Computed values

compound & symmetry & case & functional & result & experimental value \\
\hline
CaO₂ & I4/mmm & - & r2SCAN+rVV10 & volume 11.8 Å³ per atom & - \\
Fe₁₁Pt₃Rh₂ & Pm3̄m & - & DFT (r2SCAN) & net moment 2.33 μB per atom & - \\
Br₆Pb₄S & Imm2 & - & r2SCAN+rVV10 & net moment 0.00 μB per atom & - \\
MgMnNa₂Se₄ & C2/m & - & DFT (r2SCAN) & density 4.24 g/cm³; cohesive energy 3.24 eV/atom; states at Fermi level 0.223 per eV per atom & - \\
Co3Zn & P63/mmc & - & DFT (r2SCAN) & net moment 1.34 μB per atom & - \\
BNbO₄ & I4₁/amd & - & r2SCAN+U & density 5.23 g/cm³ & density = 5.27 g/cm³ (zircon type, X-ray density) \\
Cs2ZrF6 & P-3m1 & - & r2SCAN+rVV10 & density 4.60 g/cm³; energy above competing phases -58 meV/atom; cohesive energy 5.17 eV/atom & - \\
Rb5Mn6F17 & Cmmm & - & r2SCAN+U & bulk modulus 69 GPa & - \\
GaSm & Cmcm & - & DFT (PBEsol) & energy to lift an f electron into the empty bands, in the Hubbard-I limit 5.1 eV & - \\
LaOs₂Si₂ & I4/mmm & - & DFT (PBE) & density 10.59 g/cm³; cohesive energy 6.72 eV/atom; states at Fermi level 0.49 per eV per atom & - \\
Fe₉Li₇O₁₆ & P1̄ & - & r2SCAN+U & calculated least direct gap 0.68 eV & - \\
P₂Re₂Si & P4̄c2 & NM calculation & DFT (r2SCAN) & calculated least direct gap 0.67 eV & - \\